TiTaN2 (space group P4/mmm)
functional: r2SCAN
G-modulus: 176 GPa
Young's modulus of elasticity: 448 GPa

InI2Br (space group P1)
functional: r2SCAN+rVV10
mean atomic volume: 36.7 Å3/atom

Ba6Hf5S16 (space group I4/mmm)
functional: r2SCAN+rVV10
K0: 76 GPa

In(TeO3)F (010) (space group P2_1/m)
functional: r2SCAN
ionisation energy: 7.25 eV